crystal; case; theory; remark; transition level above valence band of bixbyite In2O3 (+2/+1) [eV]
V_O + H near the interface of a-Al₂O₃ on bixbyite In₂O₃(001); 7.3 Å away from interface 1, within the bixbyite In₂O₃; r2SCAN; "one site in one model; a metastable level in HSE06; the passivant doesn't stay bonded at the defect; the same calculation in HSE06 missed its lab check"; 0.77